Computed values

## Ag13In3 (Amm2), Sn substituting for In (next to 11 Ag and 1 In), 1 in 6
HSE06 results
density of states within about 0.4 eV of the Fermi level: 0.235 states/eV per atom